Calculated properties

r2SCAN meta-GGA gives Be<sub>4</sub>SO<sub>3</sub> [Cm, monoclinic] (remark: doubtful: it includes the strain energy of another functional's geometry) a ΔH<sub>mix</sub> relative to BeO (P63mc) and BeS (P63mc) of 298.8 meV per atom.

PBEsol+D3(BJ) predicts that Be<sub>3</sub>SO<sub>2</sub> [Cmc2<sub>1</sub>, orthorhombic] (remark: doubtful: it includes the strain energy of another functional's geometry) has a ΔH<sub>mix</sub> relative to BeO (P63mc) and BeS (P63mc) of 156.6 meV per atom.